| crystal | symmetry | system | theory | remark | E_f [eV/atom] |
|---|---|---|---|---|---|
| Y2SiGeO7 | Cm | - | PBEsol | - | -3.02 |
| Pb4CdSTe4 | R3m | - | r²SCAN | - | -0.51 |
| Pt4S8Se5Sn4Te3 | Cm, monoclinic | - | PBE+D3(BJ) | - | -0.35 |
| As3PTa2 | Cm, monoclinic | - | MACE-MPA-0+D3(BJ) (machine-learned potential) | - | -0.56 |
| Al6P2As3Sb | Cm | - | PBEsol | - | -0.39 |
| GeO4Si | P21/c, monoclinic | - | vdW-DF-cx | doubtful: it includes the strain energy of another functional's geometry | -2.18 |
| GaInSe2 | P63mc, hexagonal | nanosheet, 1 layer | SevenNet-l3i5+D3(BJ) (machine-learned potential) | - | -0.43 |
| AlGa7P2As6 | Cm | - | PBEsol | - | -0.34 |
| Al3GaSeTe3 | Immm, orthorhombic | - | SevenNet-l3i5 (machine-learned potential) | - | -0.24 |
| Co2IrNi4PtSi8 | Pm, monoclinic | - | r²SCAN | doubtful: it includes the strain energy of another functional's geometry | -0.53 |
| HfS2Se2Sn | Pm, monoclinic | nanosheet, 1 layer | PBE+D3(BJ) | - | -0.84 |
| C14 HfAl2 | P63/mmc | - | LDA | doubtful: it includes the strain energy of another functional's geometry | -0.46 |